Computed values

Co substituting for Ni in NiCu2O4 (space group Fddd) (1 in 4) was studied in GGA-PBEsol, where its substitution energy equals -0.80 eV. Within EV93, In5P3As2(100) surface (space group C2) (thickness t = 18.8 Å) is found to have an ionization energy of 4.10 eV.